We ran MACE-MPA-0 (machine-learned potential) on a sheet of Ti2Se3S3 (on the lattice of Hf2Se3S3) (remark: doubtful) and found that its min. optical phonon freq. at Γ (imag. as negative) is 44.96 cm-1.
We ran SCAN on tetragonal Ba3HfSn2O9 (space group P4/mmm) (remark: doubtful) and found that its harmonic mean of the directional hole effective masses is 1.513 m_0.